Simulation summary

Crystal	System	Theory	Remark	Result
bixbyite indium oxide	complex of a Ti dopant on an In site and a Zn dopant on an In site, charge +1, spin 1/2, on the In site with 6 O at a mean 2.19 Å and the In site with 6 O at a mean 2.19 Å, about C1 symmetry, nucleus: Ti with 6 O at 1.88 to 2.16 Å, part of the defect, 5.7 Å from the atom with the most spin	PBEsol on HSE06 geometries	a lower, rearranged state exists	net spin on the atom (in its Voronoi cell) -0.002 electrons
P42/nmc polymorph of ZrO2 with an overall cation-site Al occupancy of 6.25%, a compensating O-site vacancy fraction of 1.56% and the dopants ordered to fill contiguous cation planes one at a time, perpendicular to the polar polymorph's c axis	stress-free, Zr30Al2O63 cell	GGA-PBEsol	not checked against measurements	calculated band gap (counting any defect levels) 3.9 eV
gas-phase dissociation Nb(tBu)Cl4⁺ (in loosely held pieces) → Nb(tBu)Cl3⁺ + Cl	-	ωB97M-V//ωB97X-D3(BJ)	not checked against measurements	dissociation energy at 0 K 2.61 eV
SiO2(101) (α-cristobalite, single SiOH: 4.9 nm⁻²)	Co atom (in C8H17CoN2; bonded to 2 N, and to 2 O of the surface) of the adsorbed product of the step O-H* + Co(iPr-amd)2 → O-Co(iPr-amd)* + HiPr-amd (iPr-amd = N,N'-diisopropylacetamidinato), coverage 0.61 per nm²	r²SCAN ΔSCF on r²SCAN+rVV10 geometries	not checked against measurements; the product may have lower forms; about the mean of a spin-split line; functionals disagree widely; less sure for a transition metal in a compound	initial-state part of the Co 2p3/2 shift (relative to Co bonded to 7 C in gaseous CoCp(CO)2) 0.01 eV
aqueous oxidation of the Si-Sb bond of SiH2(OH)-SbH2 (a cluster model of antimony-doped silicon) by H2O2 with HF	3 further explicit waters, etchant at 1 mol/L, its parts already together, one-step oxidation	r²SCAN-D4/SMD//B3LYP-D4	this method missed its lab check	Gibbs energy of the reactant complex relative to the separated reactants (25 °C) 12.7 kJ/mol; Gibbs energy of the transition state relative to the separated reactants (Si-O forms, Sb-O forms, Si-Sb breaks, O-O breaks and 3 H transfers, 25 °C) 57.4 kJ/mol; Gibbs energy of the product complex relative to the separated reactants (25 °C) -425.5 kJ/mol
atomic I adsorbed on Si-terminated tetragonal WSi2(112) precovered with 18.5 W per nm²	1.24 nm² cell	rev-vdW-DF2	the layer is metastable	net Bader charge on the adsorbate -0.42 e; work function change on adsorption -0.14 eV; highest harmonic wavenumber of the adsorbate 127 cm-1
single Ag adatom at a close-packed step on vicinal Rh(100)	-	RPBE	the same calculation in r2SCAN+rVV10 missed its lab check on metal adatoms	adsorption energy at the step's foot, from the free atom (negative if bound) -2.430 eV
a-Si2N2O whose surface holds 1.7 NH2, 3.4 OH and 3.4 NH per nm²	surface O atom (bonded to Si, and to Al of the adsorbate; accepting an H bond from N; 0.4 Å below the adsorbate-free surface's top heavy atom) beside intact adsorbed AlCl3, coverage 0.85 per nm²	HSE06 ΔSCF on r²SCAN+rVV10 geometries	its lab check passed, but had no case like this; one small patch, and a learned potential made the glass; the surface is metastable, as it has a lower form; a bond of the surface opens	core-level O 1s binding energy (from the vacuum level of the adsorbate-free surface, calibrated to one measured line) 535.76 eV; core-level O 1s binding-energy shift (relative to the substrate's own line) -0.56 eV